DFT (r2SCAN) gives an atomically thin sheet of S1 Se1 W1 (P$\bar{3}$m1) (1-layer slab) (remark: doubtful) a CBM depth below vacuum of 4.00 eV.
DFT-LDA predicts that a (100)-oriented surface of Li$_2$AgAlN$_2$ (lithium silver aluminum nitride) (Pmn2$_1$) (slab thickness = 6.4 Å) (remark: doubtful: the cells may differ in a second way, such as a distortion that only some of them made, so their differences needn't come from the stated change) has a CBM depth below vacuum of 1.84 eV.
DFT (r2SCAN) gives the (110) surface of zinc-blende CdTe (F-43m) (9.2 Å film) a CBM depth below vacuum of 3.59 eV. As measured, CdTe (zinc blende, F-43m) has an electron affinity of 4.28 eV (300 K).
DFT (PBE) gives a (100)-oriented surface of InGa$_2$Al$_2$Sb$_5$ (indium gallium aluminum antimonide) (Imm2) (slab thickness = 6.7 Å) a CBM depth below vacuum of 4.56 eV.
DFT (PBE) predicts that a sheet of WMoSTe3 (C2/m) (2 layers) has a CBM depth below vacuum of 4.08 eV.
PBE0@PBE gives the (11-20) surface of GaAl3O6 (R-3) (9.7 Å film) a CBM depth below vacuum of 3.42 eV.
DFT (PBE) gives the neutral point defect S$_{W}$ in a sheet of ordered Mo$_{0.5}$W$_{0.5}$S$_2$ (supercell of 36 atoms) a CBM depth below vacuum of 4.97 eV.
DFT-LDA gives a (110)-oriented surface of half-Heusler ScNiSb (slab thickness = 14.9 Å) a CBM depth below vacuum of 3.72 eV.
r2SCAN+D3(BJ) predicts that an atomically thin sheet of ordered GaTe$_{0.5}$Se$_{0.5}$ (P6$_3$mc) (3-layer slab) (remark: doubtful) has a CBM depth below vacuum of 3.74 eV.
DFT (r2SCAN) predicts that the (100) surface of Cd2Sn3O8 (C2/m) (10.6 Å film) has a CBM depth below vacuum of 4.30 eV.
r2SCAN+D3(BJ) predicts that a sheet of ScSbSeTe2 (R3m) (2 layers) (remark: doubtful) has a CBM depth below vacuum of 4.03 eV.
DFT (r2SCAN) predicts that a (11$\bar{2}$0)-oriented surface of Mg1 S1 Se4 Zn4 (R3m) (slab thickness = 8.0 Å) has a CBM depth below vacuum of 3.41 eV.
DFT (PBEsol) gives a (100)-oriented surface of ordered Hf$_{0.5}$Ti$_{0.5}$O$_2$ (I$\bar{4}$m2) (slab thickness = 5.8 Å) a CBM depth below vacuum of 4.05 eV.
PBE+D3 gives a (11$\bar{2}$0)-oriented surface of ordered AlP$_{0.75}$As$_{0.25}$ (R3m) (slab thickness = 9.8 Å) a CBM depth below vacuum of 4.77 eV.
DFT (r2SCAN) predicts that a (11$\bar{2}$0)-oriented surface of alpha-silver gallium oxide (R$\bar{3}$m) (slab thickness = 9.0 Å) has a CBM depth below vacuum of 4.30 eV.
BLYP predicts that a (11$\bar{2}$0)-oriented surface of MgSnAs$_2$ (magnesium tin arsenide) (R3m) (slab thickness = 4.3 Å) has a CBM depth below vacuum of 3.90 eV.